Computed values

- UCdO4 (space group R-3m, no. 166): DFT-LDA mean electron mass 3.98 m_e
- Co2PtPd (space group P4/mmm, no. 123), uniaxially strained by +0.5% along [001]: GGA-PBEsol lattice constant a 2.641 Å, lattice constant c 14.71 Å, density 13.57 g/cm³, mean distance to the nearest neighbour 2.617 Å, shortest distance from Co to its first shell of neighbours 2.613 Å, longest distance from Co to its first shell of neighbours 2.641 Å
- cubic perovskite potassium zinc fluoride, (110) in-plane biaxial strain of +1.2%: WC (remark: doubtful) hole mass (harmonic mean over directions) 1.130 m_e
- wurtzite CdS (space group P63mc), +2% biaxial strain in the (10-10) plane: GGA-PBEsol calculated smallest direct gap 0.934 eV; vs experiment: unstrained CdS (P63mc): band gap = 2.4 eV (295 K)
- Cd3HgS4 (space group R3m): HSE calculated smallest direct gap 1.473 eV, median energy of the optical transitions 6.490 eV
- Pb3ZnSnS5 (space group R3m): GGA-PBEsol energy of formation -0.5 eV/atom
- TiRhCu2 (space group I4/mmm, no. 139), uniaxially strained by +3% along [100]: revTPSS calculated band gap 0.0 eV
- MnPdPt2Ni2 (space group P2/m, no. 10), using the MnFePt2Ni2 cell parameters: GGA-PBEsol density of states within about 0.4 eV of the Fermi level 1.215 states/eV per atom, largest spin moment on one atom 3.345 μB
- MgIr2Si2 (space group Pmmn, no. 59): PET-MAD-S 1.6 (machine-learned potential) (remark: without LO-TO splitting) top optical phonon 375 cm-1
- wurtzite mercury sulfide: PET-OMat-S (machine-learned potential) shear modulus (Hill average) 16.01 GPa, Young's modulus (Hill average) 43.40 GPa, elastic constant C11 72.08 GPa, elastic constant C12 42.43 GPa, elastic constant C13 34.64 GPa, elastic constant C33 84.26 GPa
- InSbS2 (space group P4/mmm, no. 123): GAM (remark: doubtful: the k-mesh, or the interpolation on it, may be too coarse) shear modulus (Hill average) 14.94 GPa, Young's modulus (Hill average) 40.27 GPa, elastic constant C11 54.88 GPa, elastic constant C13 42.37 GPa, elastic constant C33 79.22 GPa
- CsNaBi2Ti4O12 (space group Amm2, no. 38), -1.5% (001) biaxial strain, out-of-plane dimension fixed: HSE calculated smallest direct gap 4.103 eV, energy relative to the unstrained cell 4.658 meV/atom, mean in-plane stress, positive in tension -3.604 GPa
- ScNiC2 (space group P4/nmm, no. 129): r²SCAN energy of formation -0.4 eV/atom
- Zr3PtS6Se2 (space group C2/m, no. 12): rev-vdW-DF2 energy of formation -1.3 eV/atom
- SrZrO3 (space group Cmcm): r²SCAN mean electron mass 0.62 m_e
- W2Mo2SeTe7 (space group P3m1, no. 156), uniaxially strained by +2% along [1-100]: HSE calculated band gap 0.6 eV